First-principles data

DD-r²SCAN run on HfO2 (Pca21), Ta on Hf's site, net spin 1 μB at charge -4 and 0 μB at charge -5 (remark: an unsure charge correction; such values missed their lab check) finished: PL band width W(0 K) for hole capture by the -5 state = 0.45 eV
rev-vdW-DF2 run on an adlayer of OH on Si/Ti-terminated C54-TiSi2(131) (axes a < b < c), 1.11 nm² cell (remark: not checked against measurements) finished: average formation energy per adsorbed species at 0.9 per square nanometre, relative to H2O and H2 in the gas phase = -1.52 eV, average formation energy per adsorbed species at 2.7 per square nanometre, relative to H2O and H2 in the gas phase = -1.51 eV, average formation energy per adsorbed species at 5.4 per square nanometre, relative to H2O and H2 in the gas phase = -1.27 eV, average formation energy per adsorbed species at 8.1 per square nanometre, relative to H2O and H2 in the gas phase = -1.18 eV, average formation energy per adsorbed species at 10.9 per square nanometre, relative to H2O and H2 in the gas phase = -1.06 eV
LDA run on GaN with 33.3% cation-site In doping in the layered-hexagonal (h-BN-type) phase, layers held planar, stress-free, one quasi-random Ga32In16N48 cell (remark: not checked against measurements) finished: lattice constant a = 3.411 angstrom, c = 4.794 angstrom
transition-state theory on rev-vdW-DF2//r²SCAN+rVV10 run on bare (110) face of tungsten, reaction [C5H13O2Si]* + Mo(CO)6 → [C5H13O2Si]Mo(CO)5* + CO at a full inhibitor layer of trimethoxy(propyl)silane (bound by Si(nPr)(OMe)3 → SiC5H13O2* + CH2O* + ½ H2; 2.0 per nm²), 1.48 nm² cell, gas at 10 Pa (remark: not checked against measurements; an unconfirmed saddle; the separated products may be too high; with estimated vibrations) finished: log10 of the site-normalised net rate (s⁻¹) at 150 °C, parallel reactions not considered = -16.4, log10 of the site-normalised net rate (s⁻¹) at 250 °C, parallel reactions not considered = -13.8, log10 of the site-normalised net rate (s⁻¹) at 350 °C, parallel reactions not considered = -11.9
rev-vdW-DF2 on r²SCAN+rVV10 geometries run on methylated silica glass (SiCOH) with equal numbers of methyl groups and Si atoms (simulation cell Si22C22O33H66), reaction Si-O + H2O → Si-OH + H-O of one molecule with one Si-O bond, mean over 3 typical bonds (remark: barely checked against measurements; the glass is a bond-switching model; probably about 0.2 eV too low, to judge by coupled cluster on molecules) finished: transition state energy E_TS (referenced to the free gas and pristine glass) = 1.26 eV, barrier height from the molecule's lowest-energy configuration adjacent to the bond = 1.48 eV
r²SCAN-D4//ωB97X-D3(BJ) run on gaseous MgI2, name: magnesium diiodide (remark: not checked against measurements) finished: IE_ad = 9.42 eV, EA_vert = 0.58 eV, adiabatic EA = 1.40 eV, first VDE of the corresponding monoanion = 2.04 eV
HSE06 run on monoclinic ZrO2 (P21/c, monoclinic), substitutional carbon on the oxygen site (C_O), charge +2, spin 1, on the O site with 3 Zr at a mean 2.09 Å, about C1 symmetry, nucleus: Zr with 6 O at 2.09 to 2.26 Å and 1 C at 2.37 Å, 2.37 Å from the atom with the most spin (remark: this charge is never the stable one; the ground state is unsure; the isotropic part lacks core polarization) finished: Zr-91 spin-dipolar hyperfine constant A_dip (A∥ = A_iso + 2A_dip) = -6.44 MHz
r²SCAN+rVV10 run on fluorinated wurtzite ZnO(10-10), with 11.9 F per nm², ligand transfer F* + GaCl3 → Cl* + GaFCl2, which hands Cl to a top Zn atom (originally bonded to 4 F and 1 O), 1.34 nm² cell (remark: not checked against measurements; a surface atom is also pulled from its site; other bonds change too; the product has a lower form; the surface is metastable, as it has a lower form) finished: ΔE (separated reactants → separated products) = 1.06 eV, energy to desorb the gaseous product = 2.58 eV
transition-state theory on ωB97M-V//r²SCAN+rVV10 run on amorphous SiO2 with 4.1 OH per nm², reaction Mo(CO)6 → Mo(CO)5* + CO at a full inhibitor layer of CF3COOH (bound by CF3COOH + OH* → C2O2F3* + H2O; 3.4 per nm²), less one molecule per cell,, 1.45 nm² cell, gas at 10 Pa (remark: not checked against measurements; one patch of a glass that a learned potential made; the slab has a lower form; with estimated vibrations) finished: Arrhenius parameter E_a for the rate constant from the adsorbed state at 250 °C = 1.31 eV, decadic logarithm of the rate coefficient in s⁻¹ for reaction out of the adsorbed state at 250 °C = -0.4, lg(k_rev/s⁻¹), T = 250 °C = 7.4, E_a,des of the gaseous product at 250 °C (Arrhenius) = 0.12 eV, decadic logarithm of the rate constant for release of the gaseous product from the surface in s⁻¹ at 250 °C = 12.4, log10 of the fraction of impinging molecules that react at 250 °C = -11.2
rev-vdW-DF2 run on reaction H2* + Cl* → HCl* + H* on Si-terminated hexagonal MoSi2(10-11) (remark: the surface itself rearranges) finished: transition-state H–H bond length for the bond being broken = 1.21 angstrom, H–Cl distance in the transition state, forming bond = 1.44 angstrom, absolute value of the transition-state imaginary frequency, frozen slab = 176 cm-1, transition-state net Bader charge of the adsorbate = -0.65 e, zero-point energy correction to the forward activation energy = 0.01 eV
HSE06 run on interstitial O in amorphous InGaZnO4 of low density (4.75 g/cm³), at a site where it rests at charge 0 as a peroxide ion, with O bonded to Zn at 1.92 Å, In at 2.20 Å, and O bonded to In at 2.14 Å, In at 2.31 Å (remark: a learned potential made the glass; not checked against measurements, and a related check on crystals missed; a single hole may be bound too weakly; one site in one model; includes a lasting rearrangement of the glass) finished: effective electron correlation energy (U) = -0.93 eV
r²SCAN+rVV10 run on polar orthorhombic (Pca21) Hf0.5Zr0.5O2 with Sc on 6.25% of the cation sites and compensating vacancies on 1.56% of the O sites, (111) film at -1% biaxial strain, one quasi-random Hf15Zr15Sc2O63 cell, uniform polarization reversal through the tetragonal structure finished: transition-state volume per cation = 33.41 Å³, calculated band-gap energy (at the transition state) = 4.33 eV
HISS run on N-for-O substitution in amorphous In-Zn oxide with 5 In to every 1 Zn, Fermi level at the conduction band minimum, against ½N2 and ½O2 (remark: a learned potential made the glass; not checked against measurements, and a related check on crystals missed; a single hole may be bound too weakly) finished: standard deviation of the formation energy over sites, charge state 0 = 0.28 eV
r2SCAN run on H_i defect in amorphous Ga-Zn oxide, cation ratio Ga:Zn = 1:2, charge 0, with H bonded to Zn at 1.62 Å, Zn at 1.69 Å, and 2.20 Å from the nearest O (remark: a learned potential made the glass) finished: H Bader charge = -0.31 e
r²SCAN-D4//ωB97X-D3(BJ) run on gaseous BS, name: boron monosulfide (remark: not checked against measurements) finished: vertical ionization potential = 11.32 eV, IE_ad = 11.13 eV, EA_vert = 1.92 eV, first VDE of the corresponding monoanion = 2.13 eV
harmonic transition-state theory on r²SCAN+rVV10//rev-vdW-DF2 run on the reaction CH3CH(CH3)NCHCH3* → CH3CH(CH3)NCCH3* + H* on Si-terminated CoSi2(111) (remark: the same calculation in rev-vdW-DF2 missed its lab check on barriers; the barrier may be too low, as DFT didn't follow the whole path) finished: 200 °C forward rate constant, log10(k/s⁻¹) = 10.2, 300 °C forward rate constant, log10(k/s⁻¹) = 10.8, 400 °C forward rate constant, log10(k/s⁻¹) = 11.2, log10 of the reverse reaction rate per site in s⁻¹ at unit coverages and 300 °C = 4.0, log10 of the reactive uptake coefficient per gas-surface collision at T = 300 °C = 0.0